| Formula | Case | Functional | Remark | C_Q (e²qQ/h) of ¹¹⁵In [MHz] |
|---|---|---|---|---|
| melt-quenched amorphous InGaZnO4 (quench rate 3 K/ps) | In atom (bonded to 5 O; 3.87 Å from the defect) at interstitial H (charge +1; as a hydroxyl; nearest metals Zn at 2.3 Å, In at 2.7 Å, In at 2.7 Å, In at 2.8 Å and Zn at 3.0 Å) | LAK on r²SCAN geometries | such values missed their lab check, which had only other elements; a learned potential made the glass | -319 |